trigonal InGaAl2N4 (P3m1) by PBEsol (remark: doubtful) => ⟨ε$_∞$⟩ 5.873, static refractive index n(0) averaged over directions 2.424
YCuSe$_2$ (C2/m, No. 12) by PBEsol (remark: doubtful) => ⟨ε$_∞$⟩ 10.15, static refractive index n(0) averaged over directions 3.186
CsTlZn$_2$P$_2$ (P$\bar{3}$m1, No. 164) by PBEsol (remark: doubtful) => ⟨ε$_∞$⟩ 12.51, static refractive index n(0) averaged over directions 3.537
SrMgTi$_2$N$_4$ (P4mm, No. 99) by PBEsol (remark: doubtful) => ⟨ε$_∞$⟩ 9.649, static refractive index n(0) averaged over directions 3.106
Li$_5$PO (P4/mmm, No. 123) by PBEsol (remark: doubtful) => ⟨ε$_∞$⟩ 5.575, static refractive index n(0) averaged over directions 2.361
ordered Mg$_{0.25}$Zn$_{0.75}$O (Pm, No. 6), uniaxial strain ε = -0.75% along [001] by PBEsol (remark: doubtful) => ⟨ε$_∞$⟩ 4.411, static refractive index n(0) averaged over directions 2.100
ScNbO$_4$ (scandium niobate) (Cmmm, No. 65), uniaxial strain ε = -0.8% along [100] by HLE16 => ⟨ε$_∞$⟩ 5.669, static refractive index n(0) averaged over directions 2.381
GaAlPAs (Pmm2, No. 25), biaxially strained by +2.25% in the (100) plane by LDA (remark: doubtful) => ⟨ε$_∞$⟩ 10.69, static refractive index n(0) averaged over directions 3.270
RbBaHgBi (F$\bar{4}$3m, No. 216) by PBEsol (remark: doubtful) => ⟨ε$_∞$⟩ 19.82, static refractive index n(0) averaged over directions 4.452